r²SCAN predicts that In1 Ni3 [#194] (uniaxial strain ε = -1.6% along [1-100]) has a lattice parameter along the a axis of 5.235 angstrom, a c-axis length of 4.197 angstrom, a volumetric mass density of 9.588 g/cm^3, an avg. NN distance r_NN of 2.505 angstrom, a smallest first-neighbour distance of nickel of 2.467 angstrom and a longest Ni bond length in the first coordination shell of 2.853 angstrom. As measured, unstrained In1 Ni3 (DO19, P63/mmc) has a = 5.33, c = 4.25 Å.